Computed values

The ligand transfer F* + SiCl4 → Cl* + SiFCl3, which hands Cl to a top Ga atom (originally bonded to 5 F) on five-coordinate site of GaF₃(011̄2) (2.01 nm² supercell) was studied in ωB97M-V//r²SCAN+rVV10 (remark: not checked against measurements), where its energy of the most strongly bound state found (relative to the separated reactants) equals -1.76 eV and its reaction energy (from the most strongly bound state found to the separated products) equals 0.97 eV. The ligand transfer F* + SiBr(CH3)3 → Br* + SiF(CH3)3, which hands Br to a top Zn atom (originally bonded to 4 F and 1 O) on fluorinated (101̄0) facet of wurtzite-phase ZnO carrying 11.9 F per square nanometre (1.34 nm² supercell) was studied in HSE06-D3(BJ)//r²SCAN+rVV10 (remark: not checked against measurements; the surface is metastable, as it has a lower form), where its energy of the most strongly bound state found (relative to the separated reactants) equals -1.99 eV and its reaction energy (from the most strongly bound state found to the separated products) equals 0.76 eV.